| compound | system | method | remark | result |
|---|---|---|---|---|
| RhCp(CO)2 adsorbed on Rh(211) precovered with 7.3 CO per nm² | A = 1.78 nm² | rev-vdW-DF2 | - | shortest bond from adsorbate Rh to surface Rh 2.63 Å; shortest bond from adsorbate C to surface Rh 2.06 Å; longest Rh-C bond length within the adsorbate 2.25 Å; longest C-C bond length within the adsorbate 1.47 Å; longest C-O bond length within the adsorbate 1.21 Å |
| reaction Ir(EtCp)(CO)2* → Ir(CO)2* + (EtCp)* on Ir(111) precovered with 1.9 (EtCp) per nm² | A = 1.61 nm² | RPBE//rev-vdW-DF2 | an adsorbate's ring lies on the surface, and has nearly left its metal; the barrier may be too high, as the path starts above the reactants' lowest state; the reactant is unbound in this method, so this means little | activation barrier from the adsorbed reactant 0.81 eV |
| β-Si3N4(0001) with NH2 and NH coverages of 6.0 and 6.0 nm⁻² | band of the symmetric N-H stretch of weakly hydrogen-bonded NH2 bonded to Si (one mode per cell) at the reacting site after the step N-H* + Hf(NMe2)4 → N-Hf(NMe2)3* + HNMe2, simulation cell of 1.5 nm² | rev-vdW-DF2 | such values missed their lab check in r2SCAN+rVV10; the product may have lower forms | harmonic wavenumber 3397 cm-1 |
| Si2H6* dissociation to SiH3SiH2* + H* on Si/Ru(10-15) with 5.9 Si atoms/nm² | A = 1.35 nm² | RPBE//rev-vdW-DF2 | an adsorbate has partly split | reverse activation barrier from the separately adsorbed products 1.00 eV |